Computed values

Within HSE, the (110) surface of calcium platinum phosphide CaPtP (Pmc21) (t_film = 11.5 Å) (remark: doubtful: it includes the strain energy of another functional's geometry) is found to have a surface formation energy of 1.38 J/m2.

The (11-20) surface of intermetallic NiCuAl2 (R3m) (t_film = 4.1 Å) was studied in DFT-LDA (remark: doubtful: it includes the strain energy of another functional's geometry), where its surface formation energy equals 1.83 J/m2.

The (10-10) surface of intermetallic Sc3RuGa2Al3 (P-62m) (t_film = 22.9 Å) was studied in HSEsol (remark: doubtful: it includes the strain energy of another functional's geometry), where its surface formation energy equals 1.79 J/m2.

Within HSE, the (100) surface of intermetallic Nb4W5 (I4/mmm) (t_film = 19.2 Å) (remark: doubtful: it includes the strain energy of another functional's geometry) is found to have a surface formation energy of 3.86 J/m2.

Within HSEsol, the (010) surface of La3Rh2In3 (C2/m) (4.8 Å film) (remark: doubtful: it includes the strain energy of another functional's geometry) is found to have a surface formation energy of 1.17 J/m2.

Within DFT-LDA, the (100) surface of CoAgAl2 (I-4m2) (5.5 Å film) (remark: doubtful: it includes the strain energy of another functional's geometry) is found to have a surface formation energy of 1.86 J/m2.

Within MACE-MPA-0 (machine-learned potential), the (100) surface of cesium copper gold chloride Cs2CuAuCl6 (I4/mmm) (t_film = 10.7 Å) is found to have a surface formation energy of 0.10 J/m2.

Within PET-OMat-S (machine-learned potential), the (001) surface of intermetallic AgAl (Pmmn) (t_film = 4.7 Å) is found to have a surface formation energy of 1.04 J/m2.

The (11-20) surface of Mg2CdHgTe4 (P3m1) (11.4 Å film) was studied in HISS (remark: doubtful: it includes the strain energy of another functional's geometry), where its surface formation energy equals 0.27 J/m2.

Within PET-OMAD-S+D3(BJ) (machine-learned potential), the (100) surface of Be4CdTe5 (I-4m2) (6.1 Å film) is found to have a surface formation energy of 0.73 J/m2.

The (100) surface of SrMgPtGa2 (Imm2) (6.5 Å film) was studied in r²SCAN, where its surface formation energy equals 1.00 J/m2.

Within r²SCAN, the (110) surface of Nb3SiN (Cmcm) (t_film = 9.4 Å) is found to have a surface formation energy of 2.45 J/m2.

The (100) surface of titanium vanadium silicide Ti2VSi2 (P4/mbm) (t_film = 12.9 Å) was studied in DFT-LDA (remark: doubtful: it includes the strain energy of another functional's geometry), where its surface formation energy equals 3.04 J/m2.

The (001) surface of intermetallic PtPd6Au2 (C2/m) (t_film = 15.8 Å) was studied in HSE (remark: doubtful: it includes the strain energy of another functional's geometry), where its surface formation energy equals 1.45 J/m2.

Within GGA-PBEsol, the (010) surface of intermetallic Co3PdNi6 (P21/m) (t_film = 7.0 Å) is found to have a surface formation energy of 2.58 J/m2.

Within r²SCAN, the (100) surface of Ag5Cu3 (I4mm) (9.9 Å film) is found to have a surface formation energy of 1.14 J/m2.